First-principles data

LaPtAs (No. 109), +3% biaxial strain in the (110) plane, other dimensions held / HSE06 / density of states within about 0.2 eV of the Fermi level 0.329 states/eV per atom / energy relative to the unstrained cell 31.28 meV/atom / mean in-plane stress, positive in tension 6.836 GPa
Lu2N (No. 166), on the lattice of Y2N / r²SCAN+D3(BJ) / density of states within about 0.2 eV of the Fermi level 0.764 states/eV per atom
Zr3Ti3Te4 (No. 38), -1% uniaxial strain along [100] / r²SCAN-L (remark: doubtful) / density of states within about 0.2 eV of the Fermi level 0.528 states/eV per atom
Ga2Al3N3P2 (No. 160) / BLYP / density of states within about 0.2 eV of the Fermi level 0.064 states/eV per atom
ScZn5 (No. 216) / HISS / density of states within about 0.2 eV of the Fermi level 0.321 states/eV per atom / elastic constant C11 76.78 GPa / elastic constant C12 83.96 GPa / elastic constant C44 51.81 GPa
Bi2PS (R-3m), on the lattice of Bi2AsS / optB88-vdW / density of states within about 0.2 eV of the Fermi level 0.582 states/eV per atom / mean Fermi velocity 7.644 10⁵ m/s
IrNiCuAl3 (No. 99) / r²SCAN-L / density of states within about 0.2 eV of the Fermi level 0.229 states/eV per atom
MoNi4 (I4/m) / r²SCAN / density of states within about 0.2 eV of the Fermi level 0.982 states/eV per atom / Drude plasma energy (mean over directions) 3.247 eV / Drude plasma energy (along c) 3.796 eV / resistivity times mean free path, ρλ (mean over directions) 11.01 10⁻¹⁶ Ω m² / resistivity times mean free path, ρλ (in the basal plane) 12.54 10⁻¹⁶ Ω m² / resistivity times mean free path, ρλ (along c) 8.839 10⁻¹⁶ Ω m²
ZrTaC (No. 11) / PBEsol / density of states within about 0.2 eV of the Fermi level 0.760 states/eV per atom / Drude plasma energy (mean over directions) 3.718 eV / resistivity times mean free path, ρλ (mean over directions) 12.03 10⁻¹⁶ Ω m²
Co4Al3Ge (P4/mmm), -1% biaxial strain in the (001) plane / PBEsol+SOC / density of states within about 0.2 eV of the Fermi level 0.503 states/eV per atom / largest spin moment on one atom 0.518 μB / largest orbital moment on one atom, in size 0.017 μB
BePb2SSe2 (No. 164) / WC / density of states within about 0.2 eV of the Fermi level 0.063 states/eV per atom
Heusler MnCo2Ge / r²SCAN / density of states within about 0.2 eV of the Fermi level 0.322 states/eV per atom / mean Fermi velocity 5.358 10⁵ m/s / spin polarisation near the Fermi level 78.13 % / largest spin moment on one atom 3.246 μB [experimental value: ordered moment = 3.61 μB (for Mn, spin moment, neutron scattering)]
KNiF2Cl2 (No. 123), on the lattice of KTiF2Cl2 / PBEsol+U / density of states within about 0.2 eV of the Fermi level 0.199 states/eV per atom
SnSi4C (Imm2) / r²SCAN / density of states within about 0.2 eV of the Fermi level 0.114 states/eV per atom
HfAu2 (No. 191) / r²SCAN / density of states within about 0.2 eV of the Fermi level 0.441 states/eV per atom / mean Fermi velocity 6.648 10⁵ m/s
MgCd2Sn2Se5 (No. 160) / PBEsol / density of states within about 0.2 eV of the Fermi level 0.055 states/eV per atom